[DFT-LDA] Ge₂N₂O (Cmc2₁, #36), +2% uniaxial strain along [010]: energy relative to the unstrained structure = 2.599 meV/atom, applied uniaxial stress (σ > 0 for tension) = 3.117 GPa
[MACE-MPA-0+D3(BJ) (machine-learned potential)] SrMnIn3 (Pm-3m), +1% uniaxial strain along [001]: energy relative to the unstrained structure = 0.968 meV/atom, applied uniaxial stress (σ > 0 for tension) = 1.159 GPa
[GGA-PBEsol] Nb₂Ta₂SiC₂ (R3m, #160), +2.4% biaxial strain in the (0001) plane (remark: doubtful): energy relative to the unstrained structure = 13.54 meV/atom
[PET-MAD-S 1.6 (machine-learned potential)] güggenite (Cu₂MgO₃), +2.25% shear strain between [001] and [010]: energy relative to the unstrained structure = 0.616 meV/atom, shearing stress (τ) = 0.878 GPa
[PET-OMat-S (machine-learned potential)] Ni₅Mn₃ (Cmmm, #65), -1% uniaxial strain along [010]: energy relative to the unstrained structure = 0.471 meV/atom, applied uniaxial stress (σ > 0 for tension) = -1.218 GPa
[r2SCAN+D3(BJ)] HfSnS4 (C2/m), +3% biaxial strain in the (100) plane: energy relative to the unstrained structure = 18.91 meV/atom, ⟨σ∥⟩ (tension positive) = 4.300 GPa
[r²SCAN] Al₃NiPt₂Hf₃ (P6̄2m, #189), +2.4% uniaxial strain along [0001] (remark: doubtful: the k-mesh, or the interpolation on it, may be too coarse): energy relative to the unstrained structure = 1.856 meV/atom, applied uniaxial stress (σ > 0 for tension) = 0.712 GPa
[SevenNet-0 (machine-learned potential)] BiInCs₂I₆ (R3, #146), +0.75% shear strain between [1-100] and [0001] (remark: doubtful: it relaxed to a cell whose proportions differ from the given one's by over 8%): energy relative to the unstrained structure = 0.030 meV/atom, shearing stress (τ) = 0.031 GPa
[GFN1-xTB (tight binding)] MoTiS₄ (P6̄m2, #187), +1% biaxial strain in the (0001) plane (remark: doubtful: it relaxed to a cell whose proportions differ from the given one's by over 8%): energy relative to the unstrained structure = 2.217 meV/atom, ⟨σ∥⟩ (tension positive) = 1.741 GPa
[PET-OMAD-S (machine-learned potential)] Li₁₂As₂BiP (Imm2, #44), -2.4% uniaxial strain along [010]: energy relative to the unstrained structure = 2.794 meV/atom, applied uniaxial stress (σ > 0 for tension) = -2.321 GPa
[DFT-LDA] ordered Pb₂SnSe₂.₅Te₀.₅ (P3m1, #156), +1.2% shear strain between [1-100] and [11-20]: energy relative to the unstrained structure = 0.451 meV/atom, shearing stress (τ) = 0.422 GPa
[rev-vdW-DF2] elemental nitrogen (P1̄, #2), +1.5% uniaxial strain along [010]: energy relative to the unstrained structure = -0.095 meV/atom, applied uniaxial stress (σ > 0 for tension) = 0.051 GPa
[GGA-PBEsol] In₄Ag₃Ni₅ (P3m1, #156), +3% uniaxial strain along [11-20] (remark: doubtful): energy relative to the unstrained structure = 0.968 meV/atom
[GGA-PBEsol] ordered Cd₀.₅Zn₀.₅Te (R3m, #160), -1% biaxial strain in the (0001) plane: energy relative to the unstrained structure = 1.763 meV/atom, ⟨σ∥⟩ (tension positive) = -0.855 GPa
[r²SCAN] Rb2CaSe2O8 (R-3m), -2.25% biaxial strain in the (0001) plane: energy relative to the unstrained structure = 5.685 meV/atom, ⟨σ∥⟩ (tension positive) = -2.397 GPa
[rigid-ion Morse (force field)] AlZn₃ScO₆ (R3m, #160), -0.75% biaxial strain in the (11-20) plane: energy relative to the unstrained structure = 0.953 meV/atom, ⟨σ∥⟩ (tension positive) = -1.844 GPa
[SevenNet-l3i5+D3(BJ) (machine-learned potential)] Ta₃SBr₇ (Cm, #8), +3% uniaxial strain along [010]: energy relative to the unstrained structure = 5.226 meV/atom, applied uniaxial stress (σ > 0 for tension) = 2.204 GPa
[PET-OMAD-S (machine-learned potential)] ordered Zr₀.₅Ti₀.₅TaN₂ (Pmm2, #25), +2% biaxial strain in the (001) plane: energy relative to the unstrained structure = 14.27 meV/atom, ⟨σ∥⟩ (tension positive) = 10.65 GPa
[SevenNet-0 (machine-learned potential)] MgY2Ni9 (R3m), +1.5% biaxial strain in the (10-10) plane, other dimensions held: energy relative to the unstrained structure = 5.831 meV/atom, ⟨σ∥⟩ (tension positive) = 4.323 GPa
[GFN1-xTB (tight binding)] germanium carbide (P6₃/mmc, #194), -3.6% uniaxial strain along [0001], other dimensions held (remark: doubtful: it relaxed to a cell whose proportions differ from the given one's by over 8%): energy relative to the unstrained structure = 0.907 meV/atom, applied uniaxial stress (σ > 0 for tension) = -0.450 GPa
[GGA-PBEsol] HgLaSbS (R3̄m, #166), -1.2% biaxial strain in the (0001) plane: energy relative to the unstrained structure = 3.263 meV/atom, ⟨σ∥⟩ (tension positive) = -1.545 GPa
[GAM] WAg₄O₅ (I4/m, #87), -2% biaxial strain in the (001) plane: energy relative to the unstrained structure = 3.627 meV/atom, ⟨σ∥⟩ (tension positive) = -1.615 GPa
[MACE-MPA-0+D3(BJ) (machine-learned potential)] ordered In₀.₂₅Al₀.₇₅P₀.₂₅As₀.₇₅ (Pmm2, #25), -1.6% uniaxial strain along [001]: energy relative to the unstrained structure = 0.942 meV/atom, applied uniaxial stress (σ > 0 for tension) = -0.787 GPa
[SevenNet-l3i5 (machine-learned potential)] Ag₅Cu (Cmmm, #65), -1.5% biaxial strain in the (001) plane: energy relative to the unstrained structure = 1.946 meV/atom, ⟨σ∥⟩ (tension positive) = -1.273 GPa